First-principles data

Crystal, Space group, Theory, Remark, Formation energy [eV/atom]
AlGaN2, P3m1, SCAN, doubtful: it includes the strain energy of another functional's geometry, -1.09